DFT results

DFT-r2SCAN run on B12BeC2 (space group R-3m) finished: bulk modulus = 229 GPa
DFT-r2SCAN run on BaMo6S8 (space group R-3) finished: bulk modulus = 62 GPa
DFT-r2SCAN run on CrTe3 (space group P2_1/c) finished: bulk modulus = 19 GPa
DFT-PBEsol run on BCaNi4 (space group P6/mmm) finished: bulk modulus = 154 GPa
r2SCAN+rVV10 run on Ga2SnTe (space group I-42d) finished: bulk modulus = 47 GPa
DFT-r2SCAN run on X2-O5SiY2 finished: bulk modulus = 99 GPa; vs experimental value: bulk modulus 108 GPa (X2, ceramic)
DFT-r2SCAN run on MnPt2Ti (space group P4/mmm) finished: bulk modulus = 190 GPa
DFT-r2SCAN run on MnRh3 (space group Pm-3m) finished: bulk modulus = 220 GPa
DFT-r2SCAN run on Ge6Mn6Zr (space group P6/mmm) finished: bulk modulus = 145 GPa
DFT-r2SCAN run on B2S4Sr (space group R-3) finished: bulk modulus = 29 GPa
DFT-r2SCAN run on GeO6Rb2Te (space group R3) finished: bulk modulus = 69 GPa
DFT-r2SCAN run on CoFe6Si (space group R-3m) finished: bulk modulus = 183 GPa
DFT-r2SCAN run on CoSe10Ti5 (space group P-1) finished: bulk modulus = 50 GPa
r2SCAN+rVV10 run on O9P3Sc (space group Cc) finished: bulk modulus = 49 GPa
DFT-r2SCAN run on KLiS (space group P4/nmm) finished: bulk modulus = 31 GPa
r2SCAN+U+rVV10 run on FeH4KO14P4 (space group P-1) finished: bulk modulus = 41 GPa